When orthorhombic-II hafnium oxide ((001)-plane biaxial strain: -2.4%) is calculated with r²SCAN, the a-axis lattice constant is 5.408 Å, the unit-cell parameter b is 3.237 Å, the c lattice constant is 6.598 Å, the theoretical density is 12.10 g cm⁻³, the average nearest-neighbor distance is 2.144 Å and the smallest first-neighbour distance of hafnium is 2.118 Å. In the lab, unstrained HfO2 (tetragonal, P42/nmc) shows a density of 10010 kg/m³.